Calculated properties

## CdNaSb (space group Pnma, #62), (010)-oriented surface, 4.7 Å thick film
PBEsol results
specific surface energy: 0.45 J m-2

## wurtzite zinc selenide, (10-10)-oriented surface, 6.9 Å thick film
SevenNet-0 (machine-learned potential) results
specific surface energy: 0.30 J m-2
observed: ZnSe (F-43m): surface energy = 0.6 J/m² ((110) face, fracture energy, fracture experiments)

## Cd₂Se₂SnTe (space group P3m1, #156), (11-20)-oriented surface, 8.4 Å thick film
PBE results
remark: doubtful: it includes the strain energy of another functional's geometry
specific surface energy: 0.21 J m-2

## C₂TaTi (space group R-3m, #166), (11-20)-oriented surface, 4.6 Å thick film
PBEsol results
specific surface energy: 4.00 J m-2

## silver (space group Fm-3m, #225), (001)-oriented surface, 8.3 Å thick film
PET-MAD-S 1.6 (machine-learned potential) results
specific surface energy: 1.04 J m-2
observed: Ag (Fm-3m): mean surface energy = 1.12 J/m² (polycrystal)

## B2 NiAl (space group Pm-3m), (110) surface, 8.2 Å film
PW91 results
remark: doubtful: it includes the strain energy of another functional's geometry
specific surface energy: 1.54 J m-2

## lead bromide (space group P4₂/mnm, #136), (100)-oriented surface, 17.6 Å thick film
PBE results
remark: doubtful: it includes the strain energy of another functional's geometry
specific surface energy: 0.10 J m-2

## MnP-type palladium monosilicide (space group Pnma, #62), (010)-oriented surface, 5.2 Å thick film
revPBE results
remark: doubtful: it includes the strain energy of another functional's geometry
specific surface energy: 1.27 J m-2

## L12 Ni₃Pt, (111)-oriented surface, 6.2 Å thick film
PBE results
remark: doubtful: it includes the strain energy of another functional's geometry
specific surface energy: 1.74 J m-2

## AlGa₂N₃ (space group Imm2, #44), (010)-oriented surface, 14.3 Å thick film
revPBE results
remark: doubtful: it includes the strain energy of another functional's geometry
specific surface energy: 1.72 J m-2

## CClLaN₂ (space group P2₁/m, #11), (010)-oriented surface, 6.0 Å thick film
PBEsol results
specific surface energy: 0.68 J m-2

## Ni2InBi (space group Pmn21), (100) surface, 6.0 Å film
PW91 results
remark: doubtful: it includes the strain energy of another functional's geometry
specific surface energy: 0.95 J m-2

## N₂TiZr (space group P4/mmm, #123), (110)-oriented surface, 4.5 Å thick film
PBE results
specific surface energy: 1.29 J m-2

## alpha-quartz GeO2 (space group P3121), (0001) surface, 5.7 Å film
r²SCAN+SOC results
remark: doubtful: it includes the strain energy of another functional's geometry
specific surface energy: 1.92 J m-2

## molybdenum monocarbide (space group F-43m, #216), (110)-oriented surface, 6.6 Å thick film
PBE results
remark: doubtful: it includes the strain energy of another functional's geometry
specific surface energy: 1.63 J m-2

## AgAl (space group R-3m, #166), (11-20)-oriented surface, 10.2 Å thick film
PET-MAD-S 1.6 (machine-learned potential) results
specific surface energy: 1.07 J m-2